DFT results

α-cristobalite SiO2 (101) with silanol number α_OH = 4.9 nm⁻² (single silanols), surface O atom (bonded to Si, and to Cu of the adsorbate; 0.2 Å below the adsorbate-free surface's top heavy atom) beside the adsorbed product of the step O-H* + Cu(acac)2 → O-Cu(acac)* + Hacac, coverage 0.61 × 10¹⁴ cm⁻² by r2SCAN ΔSCF on r2SCAN+rVV10 geometries (remark: its lab check passed, but had no case like this; the product may have lower forms) -> binding energy E_b of the oxygen 1s level with respect to the vacuum level of the surface without adsorbates (calibrated to one measured line) 536.08 eV, O 1s binding energy shift relative to the substrate peak -1.90 eV, O 1s XPS shift due to initial-state effects, measured from the substrate's own peak -1.08 eV, final-state (screening) contribution to the O 1s binding energy shift from the substrate line -0.82 eV